Computed values

Formula & Case & Method & Mean length of the bonds involved in the stretch [Å] \\
\hline
α-cristobalite SiO$_2$(101) surface with 4.9 single silanol groups per nm² & band of the antisymmetric Si-O stretch of O bonded to two Si (one mode per cell) at the reacting site before the step O-SiMe3* + WF6 → O-WF5* + SiMe3F (earlier: SiMe3(NMe2) binds at O-H and loses NMe2 as HNMe2), cell covering 1.6 square nanometres & rev-vdW-DF2 & 1.640 \\